Calculated properties

adsorbate-free cubic-phase TaN(100) with structural distortion, surface Ta atom (bonded to 5 N, and to Cl of the adsorbate; level with the adsorbate-free surface's top heavy atom) beside reacted Cl2 (split into 2 × Cl (on Ta)), adsorption density 0.65 nm⁻² by PBEsol ΔSCF on r²SCAN+rVV10 geometries (remark: its lab check passed, but had no case like this; the thin slab distorts; the surface is metastable, as it has a lower form; the slab is probably too thin, so it may be 0.4 eV off; its calibration, in a metal, may not carry over; other products may be lower) => binding energy E_b of the tantalum 4f7/2 level with respect to the Fermi energy after calibration to one experimental line 24.02 eV